| Formula | Symmetry | Method | m$_{h}$* (harmonic average over directions) [m_0] |
|---|---|---|---|
| Cs$_{2}$H$_{6}$Si | P$\bar{3}$m1 | PBEsol+D3 | 1.314 |